Simulation summary

| Formula | Symmetry | Case | Functional | Remark | Result |
|---|---|---|---|---|---|
| monoclinic HfO2 | P21/c | F on O's site next to interstitial H, on the O site with 3 Hf neighbours at a mean 2.08 Å, net spin 0 μB at charge +2 and 1 μB at charge +1 | r²SCAN | one charge is never the lowest (negative U); the pair isn't bound at some charges; such values missed their lab check | relaxation energy (charge +2, from the geometry of charge +1) 0.74 eV; Huang Rhys factor (charge +2, from the geometry of charge +1) 17; effective phonon energy (charge +2, along the +2/+1 configuration coordinate) 33 meV; effective phonon energy (charge +1, along the +2/+1 configuration coordinate) 20 meV |
| a-InGaZnO4 | - | O atom (bonded to 1 In and 2 Ga at 1.86 to 2.21 Å), pristine, quenched model 1 | r²SCAN | such values missed their lab check; a learned potential made the glass | quadrupole coupling C_Q of ¹⁷O 4.86 MHz; field-gradient asymmetry η 0.36 |
| α-quartz SiO2 | P3221 | F on O's site next to F on O's site, charge 0, C1 symmetry, atom: the defect's F with the shorter distance to its nearest Si, with 1 Si as neighbours | r²SCAN | the structure may be metastable in r2SCAN | on-site force constant (stiffest axis, with all other atoms held) 39.1 eV/Å²; on-site force constant (middle axis, with all other atoms held) 5.50 eV/Å²; on-site force constant (softest axis, with all other atoms held) 3.25 eV/Å² |
| hydroxylated m-ZrO2(-111), bridging OH coverage 4.5 nm⁻² | - | reaction O-H* + Ru(EtCp)2 → O-Ru(EtCp)* + EtCpH (Ru(EtCp)2 = bis(ethylcyclopentadienyl)ruthenium) at a full inhibitor layer of butanethiol (bound by BuSH + OH* → C4H9S* + H2O; 3.0 per nm²), 1.33 nm² supercell, gas pressure 10 Pa | transition-state theory on r2SCAN+rVV10 | not checked against measurements; from a constrained structure, not a true saddle; with estimated vibrations | log10 of the prefactor of the reaction from the adsorbed state in s⁻¹ (250 °C) 12.5; log10 of the rate constant of the reaction from the adsorbed state in s⁻¹ (250 °C) -22.3 |